{"compound": "Hf4Ru5In", "space_group": "P4/mmm", "method": "r²SCAN", "absorption of a small sphere in water (400 to 700 nm) [μm²/μm³]": 9.5, "absorption of a small sphere in water (700 to 1350 nm) [μm²/μm³]": 4.0}
{"compound": "La2Rh3", "space_group": "Fdd2, no. 43", "method": "r²SCAN", "absorption of a small sphere in water (400 to 700 nm) [μm²/μm³]": 12, "absorption of a small sphere in water (700 to 1350 nm) [μm²/μm³]": 3.6}
{"compound": "Pd8In2Sn", "space_group": "Immm, no. 71", "method": "r²SCAN", "absorption of a small sphere in water (400 to 700 nm) [μm²/μm³]": 21, "absorption of a small sphere in water (700 to 1350 nm) [μm²/μm³]": 5.2}
{"compound": "YPdPt4", "space_group": "P-6m2", "method": "r²SCAN", "absorption of a small sphere in water (400 to 700 nm) [μm²/μm³]": 15, "absorption of a small sphere in water (700 to 1350 nm) [μm²/μm³]": 4.0}
{"compound": "Mg6RhAg", "space_group": "I4/mmm, no. 139", "method": "r²SCAN", "absorption of a small sphere in water (400 to 700 nm) [μm²/μm³]": 14, "absorption of a small sphere in water (700 to 1350 nm) [μm²/μm³]": 4.0}
{"compound": "SrAg8Al4", "space_group": "I4/mmm, no. 139", "method": "r²SCAN", "absorption of a small sphere in water (400 to 700 nm) [μm²/μm³]": 18, "absorption of a small sphere in water (700 to 1350 nm) [μm²/μm³]": 3.8}
{"compound": "CaYCu", "space_group": "I4mm, no. 107", "method": "r²SCAN", "absorption of a small sphere in water (400 to 700 nm) [μm²/μm³]": 36, "absorption of a small sphere in water (700 to 1350 nm) [μm²/μm³]": 6.8}
{"compound": "Sr3Ga2Ge2", "space_group": "Immm, no. 71", "method": "r²SCAN", "absorption of a small sphere in water (400 to 700 nm) [μm²/μm³]": 11, "absorption of a small sphere in water (700 to 1350 nm) [μm²/μm³]": 4.3}
{"compound": "ScNbAl4", "space_group": "F-43m, no. 216", "method": "r²SCAN", "absorption of a small sphere in water (400 to 700 nm) [μm²/μm³]": 10, "absorption of a small sphere in water (700 to 1350 nm) [μm²/μm³]": 2.8}
{"compound": "Sc4Zr3TaN8", "space_group": "R-3m, no. 166", "method": "r²SCAN", "absorption of a small sphere in water (400 to 700 nm) [μm²/μm³]": 47, "absorption of a small sphere in water (700 to 1350 nm) [μm²/μm³]": 2.8}
{"compound": "SrMn2O6", "space_group": "P-31m", "method": "r2SCAN+U", "absorption of a small sphere in water (400 to 700 nm) [μm²/μm³]": 5.1, "absorption of a small sphere in water (700 to 1350 nm) [μm²/μm³]": 11}
{"compound": "HfZr2NiRh2Al3", "space_group": "Amm2", "method": "r²SCAN", "absorption of a small sphere in water (400 to 700 nm) [μm²/μm³]": 13, "absorption of a small sphere in water (700 to 1350 nm) [μm²/μm³]": 4.2}
{"compound": "Fe5Cu", "space_group": "Cmmm, no. 65", "method": "r²SCAN", "absorption of a small sphere in water (400 to 700 nm) [μm²/μm³]": 17, "absorption of a small sphere in water (700 to 1350 nm) [μm²/μm³]": 5.7}
{"compound": "HfVCr4", "space_group": "F-43m, no. 216", "method": "r²SCAN", "absorption of a small sphere in water (400 to 700 nm) [μm²/μm³]": 7.7, "absorption of a small sphere in water (700 to 1350 nm) [μm²/μm³]": 2.1}
{"compound": "TbPdSn", "space_group": "Pnma, no. 62", "method": "r²SCAN", "absorption of a small sphere in water (400 to 700 nm) [μm²/μm³]": 18, "absorption of a small sphere in water (700 to 1350 nm) [μm²/μm³]": 7.4}
{"compound": "ThCoBN", "space_group": "P4/nmm, no. 129", "method": "r²SCAN", "absorption of a small sphere in water (400 to 700 nm) [μm²/μm³]": 16, "absorption of a small sphere in water (700 to 1350 nm) [μm²/μm³]": 8.5}
{"compound": "NiRh2Pd2", "space_group": "P-3m1", "method": "r²SCAN", "absorption of a small sphere in water (400 to 700 nm) [μm²/μm³]": 10, "absorption of a small sphere in water (700 to 1350 nm) [μm²/μm³]": 2.8}
{"compound": "Ba2AgGa4Ge3", "space_group": "P-4m2", "method": "r²SCAN", "absorption of a small sphere in water (400 to 700 nm) [μm²/μm³]": 13, "absorption of a small sphere in water (700 to 1350 nm) [μm²/μm³]": 4.7}
{"compound": "HfTiPd", "space_group": "P4/nmm, no. 129", "method": "r²SCAN", "absorption of a small sphere in water (400 to 700 nm) [μm²/μm³]": 15, "absorption of a small sphere in water (700 to 1350 nm) [μm²/μm³]": 4.0}
{"compound": "Pd7As", "space_group": "Fm-3m", "method": "r²SCAN", "absorption of a small sphere in water (400 to 700 nm) [μm²/μm³]": 14, "absorption of a small sphere in water (700 to 1350 nm) [μm²/μm³]": 3.2}
{"compound": "Hf5Co4", "space_group": "C2/m, no. 12", "method": "r²SCAN", "absorption of a small sphere in water (400 to 700 nm) [μm²/μm³]": 13, "absorption of a small sphere in water (700 to 1350 nm) [μm²/μm³]": 4.2}
{"compound": "Ho2RhIn8", "space_group": "P4/mmm", "method": "r²SCAN", "absorption of a small sphere in water (400 to 700 nm) [μm²/μm³]": 13, "absorption of a small sphere in water (700 to 1350 nm) [μm²/μm³]": 4.0}
{"compound": "PdPtAuZn", "space_group": "F-43m, no. 216", "method": "r²SCAN", "absorption of a small sphere in water (400 to 700 nm) [μm²/μm³]": 20, "absorption of a small sphere in water (700 to 1350 nm) [μm²/μm³]": 5.2}
{"compound": "Li4SrIn8", "space_group": "I4/mmm, no. 139", "method": "r²SCAN", "absorption of a small sphere in water (400 to 700 nm) [μm²/μm³]": 11, "absorption of a small sphere in water (700 to 1350 nm) [μm²/μm³]": 3.0}